Relaxed structures from a DFT study of the aqueous cleavage of the Si-O bond of Si(NHSiH3)2(OH)-OSiH3 (a cluster model of silicon oxynitride) by acid hydrolysis with H3O⁺; 3 further explicit waters

They can include metastable forms and fragments. Learned potentials proposed many of the starting structures.

An intermediate (21 H, 2 N, 6 O and 4 Si atoms, charge +1, singlet), relaxed in B3LYP-D4 in a continuum of water:
33
pbc="F F F"
O -1.339 -1.341 -1.191
Si -0.576 -0.682 0.127
N 0.381 -1.633 1.185
Si 2.013 -2.201 1.018
N -2.178 -0.853 1.28
Si -3.476 0.382 0.978
O 0.91 -0.455 -1.026
Si 1.035 -1.043 -2.614
O 2.393 1.447 -0.456
O -0.707 0.958 0.346
O 0.212 2.77 -1.519
O 1.41 1.736 2.081
H -2.088 -1.943 -1.088
H -0.063 3.689 -1.377
H 2.276 -3.066 2.195
H 2.215 -3.006 -0.213
H 3.009 -1.103 1.006
H -1.878 -0.76 2.26
H -4.743 -0.227 1.442
H -3.538 0.651 -0.469
H -3.155 1.576 1.777
H 0.073 -0.358 -3.499
H 0.855 -2.505 -2.621
H 2.418 -0.692 -3.011
H 1.852 2.139 -0.897
H 1.593 0.34 -0.764
H -2.561 -1.806 1.224
H -0.387 1.575 -0.354
H -0.069 -1.97 2.035
H 2.223 1.6 0.509
H 0.537 1.555 1.672
H 0.001 2.581 -2.448
H 1.352 2.646 2.411

An intermediate (21 H, 2 N, 6 O and 4 Si atoms, charge +1, singlet), relaxed in B3LYP-D4 in a continuum of water:
33
pbc="F F F"
O -0.558 -0.608 0.922
Si -0.052 0.765 0.09
N -0.042 0.85 -1.629
Si 1.263 0.508 -2.716
N -2.037 1.205 0.076
Si -2.895 1.007 1.649
O 0.153 2.156 0.969
Si 0.979 2.743 2.26
O -1.633 -2.52 -0.733
O 0.837 -3.404 -1.319
O 2.461 -2.097 0.06
O 1.641 0.243 0.204
H 0.145 -1.129 1.338
H -0.894 1.147 -2.101
H 1.681 -0.917 -2.701
H 2.471 1.328 -2.438
H 0.778 0.834 -4.081
H -2.505 0.624 -0.631
H -3.398 -0.378 1.712
H -1.969 1.314 2.754
H -4.025 1.963 1.66
H 0.357 4.028 2.654
H 0.915 1.791 3.396
H 2.402 2.975 1.905
H 2.49 -2.475 0.956
H -2.18 -3.155 -0.245
H -1.376 -1.834 -0.073
H 0.995 -3.184 -2.251
H 1.761 -2.65 -0.512
H 2.131 -1.088 0.133
H -2.132 2.169 -0.266
H -0.101 -3.115 -1.131
H 2.339 0.904 0.09
